MACE-MPA-0 (machine-learned potential) gives YMn2Si(11-20) in R3m, rhombohedral (9.6-Å-thick slab) a surface energy σ of 1.70 J/m^2.
vdW-DF3-opt2 gives the (010) surface of Sc3Co2Si4 in C2/m (7.8 Å film) (remark: doubtful: it includes the strain energy of another functional's geometry) a surface energy σ of 2.12 J/m^2.
DFT-PBEsol predicts that Ti2W(110) in I4/mmm, tetragonal (6.8-Å-thick slab) has a surface energy σ of 2.33 J/m^2.
MACE-MPA-0 (machine-learned potential) gives W4Mo2C3(010) in Cm, monoclinic (18.0-Å-thick slab) a surface energy σ of 3.32 J/m^2.